Compound & Space group & System & Functional & Remark & Result \\
\hline
InSb10Te & P3m1 & - & r²SCAN+rVV10 & - & ρ 6.59 g/cm³; E$_{hull}$ (compound itself excluded from the hull) 16 meV per atom; atomization energy per atom 2.82 eV per atom; D(E$_{F}$) 0.23 per eV per atom \\
Na$_{2}$Cu$_{2}$SeS & P$\bar{6}$m2, no. 187 & - & r²SCAN+rVV10 & - & magnetization M 0.00 μB per atom \\
Ba$_{2}$HfTaO$_{6}$ & Fm$\bar{3}$m, no. 225 & - & r²SCAN+rVV10 & - & plasma frequency ω$_{p}$ along a 3.62 eV; plasma energy along the b direction 3.62 eV; unscreened plasma frequency along c 3.62 eV; maximum plasma frequency over all directions 3.62 eV \\
YCuO$_{2}$ & Pnnm, no. 58 & - & r²SCAN+U & - & volume per atom 13.3 Å3/atom \\
NaIn3S5 & Pbam & - & r2SCAN & - & bulk modulus 57 GPa \\
HfZr(0001) slab & R$\bar{3}$m, no. 166 & - & r²SCAN+D4 & - & WF 4.40 eV \\
Pt$_{4}$Ge$_{3}$Sb$_{2}$Te$_{3}$(10$\bar{1}$1) slab & R3, no. 146 & - & r²SCAN+rVV10 & may be polar & specific surface energy 1.14 J m-2 \\
Ni3As2Se & P63/mmc & spin-orbit: if heavy & phonons alone in r²SCAN, at 300 K & - & resistivity due to phonon scattering at 300 K, calculated with the r2SCAN functional and any correction for spin-orbit interaction 21.06 uOhm cm; electron λ$_{mfp}$ (300 K, r2SCAN, any SOC correction applied) 4.6 nm \\
ReRuOs & P2$_{1}$/m, no. 11 & - & r2SCAN & - & ρ 18.83 g/cm³; E$_{hull}$ (compound itself excluded from the hull) 5 meV per atom; atomization energy per atom 7.41 eV per atom; D(E$_{F}$) 0.63 per eV per atom \\
Y$_{2}$VO$_{4}$(PO$_{4}$) & I$\bar{4}$m2, no. 119 & - & HSE06 & - & calculated band gap 4.67 eV \\
CsTaS$_{3}$ & P6$_{3}$/mmc, no. 194 & - & r²SCAN+rVV10 & - & bulk modulus 26 GPa \\
PdAlO$_{2}$ & R$\bar{3}$m, no. 166 & - & r2SCAN & - & ΔR between polarizations at 633 nm 18 points; average interband ε$_{2}$ from 800 to 2500 nm 3.9; mean absorption cross section per unit volume of a small sphere in water at wavelengths from 700 to 1350 nm 12.0 μm² per μm³; mean absorption cross section per unit volume of a small sphere in water at wavelengths from 400 to 700 nm 30.7 μm² per μm³ \\